Simulation summary

At the r2SCAN+rVV10 level, Ag2InSnS4 (space group Pmn2_1) shows a states at the Fermi level per eV per atom of its element (Ag 4d) of 0.023, a states at the Fermi level per eV per atom of its element (In 5s) of 0.060, a states at the Fermi level per eV per atom of its element (In 5p) of 0.11, a states at the Fermi level per eV per atom of its element (Sn 5s) of 0.36, a states at the Fermi level per eV per atom of its element (Sn 5p) of 0.13 and a states at the Fermi level per eV per atom of its element (S 3p) of 0.17.

According to r2SCAN, NdNi2B2C (space group I4/mmm) has a states at the Fermi level per eV per atom of its element (Nd 5d) of 0.43, a states at the Fermi level per eV per atom of its element (Ni 3d) of 0.56, a states at the Fermi level per eV per atom of its element (B 2p) of 0.18 and a states at the Fermi level per eV per atom of its element (C 2p) of 0.064.

At the r2SCAN+rVV10 level, Ba3Ga2Sb4 (space group C2/m) shows a states at the Fermi level per eV per atom of its element (Ba 5d) of 0.075, a states at the Fermi level per eV per atom of its element (Ga 4s) of 0.089, a states at the Fermi level per eV per atom of its element (Ga 4p) of 0.074, a states at the Fermi level per eV per atom of its element (Sb 5s) of 0.014 and a states at the Fermi level per eV per atom of its element (Sb 5p) of 0.17.

At the r2SCAN level, Zr6O (space group P-31c) shows a states at the Fermi level per eV per atom of its element (Zr 4d) of 0.46 and a states at the Fermi level per eV per atom of its element (O 2p) of 0.008.

At the r2SCAN level, Ti2Ir5Si (space group Pbam) shows a states at the Fermi level per eV per atom of its element (Ti 3d) of 0.16, a states at the Fermi level per eV per atom of its element (Ir 5d) of 0.32 and a states at the Fermi level per eV per atom of its element (Si 3p) of 0.047.

At the r2SCAN level, AgNi2Se3 (space group P-3m1) shows a states at the Fermi level per eV per atom of its element (Ag 4d) of 0.024, a states at the Fermi level per eV per atom of its element (Ni 3d) of 0.099 and a states at the Fermi level per eV per atom of its element (Se 4p) of 0.094.

At the r2SCAN level, Ti2Cu4GaAl (space group P4/mmm) shows a states at the Fermi level per eV per atom of its element (Ti 3d) of 1.04, a states at the Fermi level per eV per atom of its element (Cu 3d) of 0.090, a states at the Fermi level per eV per atom of its element (Ga 4s) of 0.008, a states at the Fermi level per eV per atom of its element (Ga 4p) of 0.17 and a states at the Fermi level per eV per atom of its element (Al 3p) of 0.16.

According to r2SCAN, HfPd7Ga2 (space group I4/mmm) has a states at the Fermi level per eV per atom of its element (Hf 5d) of 0.41, a states at the Fermi level per eV per atom of its element (Pd 4d) of 0.18, a states at the Fermi level per eV per atom of its element (Ga 4s) of 0.18 and a states at the Fermi level per eV per atom of its element (Ga 4p) of 0.29.

At the r2SCAN level, Eu3S4 (space group I-43d) shows a states at the Fermi level per eV per atom of its element (Eu 5d) of 0.12, a states at the Fermi level per eV per atom of its element (Eu 4f) of 2.84 and a states at the Fermi level per eV per atom of its element (S 3p) of 0.35.

According to r2SCAN, Sc2RuAg2 (space group I4/mmm) has a states at the Fermi level per eV per atom of its element (Sc 3d) of 0.55, a states at the Fermi level per eV per atom of its element (Ru 4d) of 0.24 and a states at the Fermi level per eV per atom of its element (Ag 4d) of 0.031.

According to r2SCAN, Sc2IrPt (space group P4/mmm) has a states at the Fermi level per eV per atom of its element (Sc 3d) of 0.30, a states at the Fermi level per eV per atom of its element (Ir 5d) of 0.27 and a states at the Fermi level per eV per atom of its element (Pt 5d) of 0.24.

At the r2SCAN level, Sc4CuAu3 (space group R-3m) shows a states at the Fermi level per eV per atom of its element (Sc 3d) of 0.74, a states at the Fermi level per eV per atom of its element (Cu 3d) of 0.10 and a states at the Fermi level per eV per atom of its element (Au 5d) of 0.087.

At the r2SCAN level, CuGa4 (space group Cmmm) shows a states at the Fermi level per eV per atom of its element (Cu 3d) of 0.085, a states at the Fermi level per eV per atom of its element (Ga 4s) of 0.054 and a states at the Fermi level per eV per atom of its element (Ga 4p) of 0.32.

According to r2SCAN, Ca2Ni3Ge2 (space group C2/m) has a states at the Fermi level per eV per atom of its element (Ca 3d) of 0.23, a states at the Fermi level per eV per atom of its element (Ni 3d) of 0.52, a states at the Fermi level per eV per atom of its element (Ge 4s) of 0.017 and a states at the Fermi level per eV per atom of its element (Ge 4p) of 0.41.

According to r2SCAN+rVV10, RbMnPaS3 (space group Cmcm) has a states at the Fermi level per eV per atom of its element (Mn 3d) of 0.092, a states at the Fermi level per eV per atom of its element (Pa 6d) of 0.047, a states at the Fermi level per eV per atom of its element (Pa 5f) of 0.51 and a states at the Fermi level per eV per atom of its element (S 3p) of 0.003.

According to r2SCAN, Ba8Pt3Ag2 (space group C2/m) has a states at the Fermi level per eV per atom of its element (Ba 5d) of 0.55, a states at the Fermi level per eV per atom of its element (Pt 5d) of 0.045 and a states at the Fermi level per eV per atom of its element (Ag 4d) of 0.013.